{"formula": "orthorhombic P2S3", "sg": "Pmn2_1", "case": "nanosheet, 1 layer", "xc": "r2SCAN+D3(BJ)", "conduction-band effective mass [m₀]": 0.98}
{"formula": "orthorhombic Nb3WC4", "sg": "Fmm2", "xc": "RPA@r2SCAN", "energy of mixing ΔE_mix (reference states: WC and NbC, both in space group P-6m2) [meV per atom]": 14.37}
{"formula": "rhombohedral MgCu2Se2", "sg": "R-3m", "xc": "HSE06", "mean atomic volume [Å³ per atom]": 18.3}
{"formula": "Al2SiS", "sg": "I-42d", "case": "Zn substituting for Al, 1 in 32", "xc": "r2SCAN", "a [Å]": 5.550, "length of lattice vector c [Å]": 11.24, "average distance from the dopant site to its 4 nearest neighbors [Å]": 2.425, "per-atom volume change ΔV/V_0 [%]": -0.106}
{"formula": "wurtzite InAs", "case": "tantalum-on-indium substitution (TaIn), 1 in 18", "xc": "OFR2", "remark": "doubtful: the moment doesn't fit the electron count, so bands are partly filled on this k-mesh", "computed gap between the highest occupied and lowest unoccupied levels [eV]": 0.000}
{"formula": "orthorhombic Ba3NiRu2Ir3As6", "sg": "F222", "xc": "SOGGA", "DOS within ~0.4 eV of E_F [states/eV per atom]": 0.579}
{"formula": "β-Er2Si2O7", "xc": "HSE06", "net spin moment [μ_B/atom]": 0.55}
{"formula": "tetragonal La2Cu3Ga4Al", "sg": "P-4m2", "case": "neutral gallium vacancy (VGa) (site 2 of 3), 30-atom cell", "xc": "HSE06", "DOS within ~0.4 eV of E_F [states/eV per atom]": 0.417}
{"formula": "TiPt2Al", "case": "(110) surface slab, about 8 Å thick, with Sn for the outermost Al", "xc": "HSE06", "DOS within ~0.2 eV of E_F [states/eV per atom]": 0.430}
{"formula": "(110)-oriented cubic Fr2NaAlCl6 surface", "sg": "Fm-3m", "case": "7.3 Å film", "xc": "PBEsol", "ionisation energy [eV]": 6.53}
{"formula": "monoclinic DyAgCu3Au", "sg": "Cm", "xc": "PBEsol", "mean atomic volume [Å³ per atom]": 15.7}
{"formula": "(100)-oriented tetragonal U2Fe2Sn surface", "sg": "P4/mbm", "case": "7.2 Å film", "xc": "LDA", "remark": "doubtful: it includes the strain energy of another functional's geometry", "surface energy γ [J m⁻²]": 1.86}
{"formula": "(001)-oriented orthorhombic ScPdGa surface", "sg": "Pnma", "case": "7.5 Å film", "xc": "PBEsol+DMFT", "computed E_gap [eV]": 0.00}
{"formula": "NiWO4", "sg": "P2/c", "case": "H substituting for O (next to 1 Ni and 2 W), 12.5% H", "xc": "revTPSS", "remark": "not the ground state", "total magnetization of the cell [μ_B]": 3, "highest spin magnetic moment among all atomic sites [μ_B]": 1.432}
{"formula": "hexagonal Y3PdIn2Al3", "sg": "P-62m", "xc": "PBEsol", "elastic constant C33 [GPa]": 147.8, "elastic constant C44 [GPa]": 78.63, "ν_VRH": 0.229, "longitudinal sound velocity v_l (polycrystalline) [km s⁻¹]": 5.220, "speed of sound (shear waves, polycrystal) [km s⁻¹]": 3.094, "Debye temperature from elastic constants [K]": 367.7}
{"formula": "tetragonal MgScNO", "sg": "P4/mmm", "case": "yttrium-on-scandium substitution (YSc), 1 in 8", "xc": "SCAN0", "computed widest band gap in the vicinity of the Fermi level [eV]": 2.954, "computed gap between the highest occupied and lowest unoccupied levels [eV]": 2.954}
{"formula": "monoclinic SrMg7Al5", "sg": "Cm", "case": "neutral magnesium vacancy (VMg) (next to 5 Al, 5 Mg and 2 Sr), 26-atom cell, from the pure elements", "xc": "optPBE-vdW", "remark": "doubtful: it includes the strain energy of another functional's geometry", "formation enthalpy [eV]": 0.68}
{"formula": "tetragonal ordered In0.5Ga0.5P", "sg": "P-4m2", "xc": "r2SCAN", "remark": "doubtful: the cell may not be fully relaxed", "a [Å]": 3.988, "length of lattice vector c [Å]": 17.16}
{"formula": "tetragonal NbWMo6", "sg": "P4/mmm", "case": "bismuth-on-tungsten substitution (BiW), 1 in 4", "xc": "r2SCAN", "DOS within ~0.4 eV of E_F [states/eV per atom]": 0.510}
{"formula": "rhombohedral Mg4Rh3Ni", "sg": "R-3m", "case": "neutral magnesium vacancy (VMg) (next to 3 Ni and 5 Rh), 32-atom cell", "xc": "r2SCAN", "DOS within ~0.4 eV of E_F [states/eV per atom]": 0.634}
{"formula": "tetragonal Cu2ZnGeTe4", "sg": "I-42m", "case": "niobium-on-germanium substitution (NbGe), 1 in 5", "xc": "r2SCAN", "computed widest band gap in the vicinity of the Fermi level [eV]": 0.259, "computed gap between the highest occupied and lowest unoccupied levels [eV]": 0.259}
{"formula": "(010)-oriented monoclinic MgCoGa2 surface", "sg": "P2_1/c", "case": "10.7 Å film", "xc": "r2SCAN", "average nearest-neighbor distance [Å]": 2.439, "z_max − z_min of the slab's atomic positions [Å]": 10.29, "shortest interatomic distance [Å]": 2.280}
{"formula": "(100)-oriented tetragonal LaNi9In2 surface", "sg": "P4/mbm", "case": "4.1 Å film", "xc": "PBEsol+SOC", "DOS within ~0.2 eV of E_F [states/eV per atom]": 1.240, "highest spin magnetic moment among all atomic sites [μ_B]": 0.434, "highest atom-resolved orbital moment m_L in absolute value [μ_B]": 0.041}
{"formula": "(100)-oriented monoclinic Ca2RhF8 surface", "sg": "C2/m", "case": "9.0 Å film", "xc": "LDA", "remark": "doubtful: the smearing may have much effect on the result", "highest spin magnetic moment among all atomic sites [μ_B]": 0.624}
{"formula": "tetragonal CaRhN", "sg": "P4_2/mmc", "xc": "LDA", "DOS within ~0.4 eV of E_F [states/eV per atom]": 0.432}
{"formula": "trigonal KLiSO4", "sg": "P31c", "xc": "HSE06", "a [Å]": 5.156, "length of lattice vector c [Å]": 8.728}
{"formula": "IrRhGe4", "sg": "I41/amd", "case": "(110) surface, 8.3 Å film", "xc": "HSE12+SOC", "computed E_gap [eV]": 0.00}
{"formula": "triclinic LaAu9Zn3", "sg": "P-1", "case": "neutral gold vacancy (VAu) (12-fold site), 26-atom cell, from the pure elements", "xc": "PET-OMat-S (machine-learned potential)", "formation enthalpy [eV]": 0.59}
{"formula": "La6NiSn2", "sg": "P31m", "case": "neutral Sn vacancy, 27-atom cell", "xc": "PBEsol", "DOS within ~0.4 eV of E_F [states/eV per atom]": 1.245}
{"formula": "orthorhombic Pd4Cd3Ag2", "sg": "Immm", "xc": "MACE-MPA-0 (machine-learned potential)", "G_Hill [GPa]": 32.42, "Young's modulus E in the Hill approximation [GPa]": 87.69, "highest Gamma-point phonon wavenumber of the calculated cell [1/cm]": 149.4, "energy of mixing ΔE_mix (reference states: Pd4Ag5 and Pd4Cd5, both in space group I4/mmm) [meV per atom]": -41.14, "ν_VRH": 0.352, "longitudinal sound velocity v_l (polycrystalline) [km s⁻¹]": 3.705}
{"formula": "YRhBC", "sg": "P4/nmm", "case": "N substituting for C, 1 in 8", "xc": "PBEsol", "ΔE_sub [eV]": -3.03}
{"formula": "(10-10)-oriented hexagonal Zr3CoAl3Sn2 surface", "sg": "P-62m", "case": "18.1 Å film", "xc": "PBEsol", "surface energy γ [J m⁻²]": 1.22}